Within PBE, wurtzite aluminium nitride (P6$_{3}$mc) (biaxially strained by -1.5% in the (0001) plane) is found to have a strain energy E$_{s}$ of 7.082 meV/atom and an average in-plane stress (tensile positive) of -7.170 GPa. Mo4S4Se3Te (P3m1) (+2.25% biaxial strain in the (0001) plane) was studied in PBE+D3(BJ), where its atomic volume equals 20 Å^3/atom.